DFT results

EtCp* + O* → cyclo[C(CH2CH2)CHCHCHCH]* + OH* on Mo(110) | harmonic transition-state theory on r²SCAN+rVV10//rev-vdW-DF2 (remark: the same calculation in rev-vdW-DF2 missed its lab check on barriers) | log10 of the forward rate constant in s⁻¹ (200 °C, per site at unit coverages) -0.4 | log10 of the forward rate constant in s⁻¹ (300 °C, per site at unit coverages) 1.8 | log10 of the forward rate constant in s⁻¹ (400 °C, per site at unit coverages) 3.3 | log10 of the backward rate constant in s⁻¹ (300 °C, per site at unit coverages) 6.8
the reaction SiBr3N(CH3)2* → N(CH3)2* + SiBr3* on Si-terminated C54-TiSi2(111) | harmonic transition-state theory on rev-vdW-DF2 (remark: this method missed its lab check on barriers; a lower path, on which other bonds change too, may exist; only an estimate, as no saddle converged; further bonds break past the saddle) | log10 of the forward rate constant in s⁻¹ (200 °C) 1.9 | log10 of the forward rate constant in s⁻¹ (300 °C) 3.7 | log10 of the forward rate constant in s⁻¹ (400 °C) 5.0 | log10 of the backward rate constant in s⁻¹ (300 °C, per site at unit coverages) -2.7 | log10 of the reaction probability per collision from the gas (300 °C) -8.7